Computed values

With optB88-vdW, we obtain for tetragonal Ti4CN (I-4m2, no. 119) (ε_biax = +1% in the (001) plane, all other strains zero) a calculated band gap of 0.00 eV.
Calculations on orthorhombic PbSiGe2 (Pmm2, no. 25) (+3% axial strain in the [100] direction) with rev-vdW-DF2 yield a calculated band gap of 0.00 eV.
Calculations on rhombohedral TaNbV3Mn (R3m, no. 160) with DFT-r2SCAN yield a calculated band gap of 0.00 eV.
With DFT-r2SCAN, we obtain for trigonal ZrSiGe2 (P3m1, no. 156) a calculated band gap of 0.00 eV.